First-principles data

PBEsol predicts that the (100) face of tetragonal ScYTe [P4/nmm, tetragonal] (d_slab = 6.3 Å) has an E_surf of 1.03 J/m².
PBEsol gives the Ag_Ru defect in cubic AlCuCoRu [F4̄3m, cubic] (substitution level 1/8) a lattice parameter along the a axis of 5.800 Å, a mean distance between the dopant and its 8 nearest neighbours of 2.546 Å and a relative change in mean atomic volume of 0.830 %.